Simulation summary

V3Mo3Sb2 (R32, No. 155), (10-10) slab, 4.1 Å thick layer
functional: PBEsol+DMFT
theoretical band gap: 0.0 eV

Nb4InC2P (P-6m2, No. 187), (11-20) slab, 4.8 Å thick layer
functional: DFT-HSE06
theoretical band gap: 0.0 eV

SrCa2Zn2 (I4/mmm), (100) surface, 7.4 Å film
functional: DFT-r2SCAN
theoretical band gap: 0.0 eV

Cs2N3Br (P4/mbm)
functional: rSCAN
theoretical band gap: 4.4 eV